Computed values

SrLaFeSnO6 (Pc), Sb substituting for Sn, 1 in 4 by HSE06 (remark: not the ground state; doubtful) → calculated widest gap in the density of states around E$_{F}$ 1.431 eV
CdZn$_{3}$Se$_{2}$Te$_{2}$ (P3m1, #156), (11-20) surface, 8.4 Å film by PBEsol → surface formation energy 0.2 J m⁻²
CaCl$_{2}$ (P4$_{2}$/mnm, #136), indium on the calcium site, 1 in 8 by rMS-RPBEl → calculated widest gap in the density of states around E$_{F}$ 2.925 eV, calculated E$_{gap}$ (HOMO-LUMO) 0.311 eV; vs observed: undoped CaCl2 (Pnnm): band gap = 10.5 eV (single crystal, XPS and quantum yield)
rutile GeO$_{2}$, boron on the germanium site, 12.5% B by PBEsol (remark: doubtful: the moment doesn't fit the electron count, so bands are partly filled on this k-mesh) → net magnetic moment of the simulation cell (spin only) 0.644 μB, max. atomic spin moment m$_{s}$ 0.148 μB
Pd$_{2}$In$_{3}$ (P-3m1, #164), tin on the palladium site, 1 in 12 by PBEsol (remark: doubtful) → density of states within about 0.4 eV of the Fermi energy 0.261 states/eV per atom
MgMoN$_{2}$ (P6$_{3}$/mmc, #194), lutetium on the molybdenum site, 1 in 8 by PBEsol → a-axis lattice constant 2.945 Å, c lattice constant 10.47 Å, mean distance between the dopant and its 6 nearest neighbours 2.205 Å, atomic volume change ΔΩ/Ω$_{0}$ 2.821 %
SrPtIn4 (P21/m), neutral In interstitial, 24-atom cell, from the pure elements by r2SCAN (remark: doubtful: it includes the strain energy of another functional's geometry) → formation energy 2.0 eV
Mg$_{2}$TiO$_{4}$ (Pbam, #55), neutral magnesium on the titanium site, 28-atom cell, from the pure elements by HSE06 (remark: doubtful: it includes the strain energy of another functional's geometry) → formation energy 8.3 eV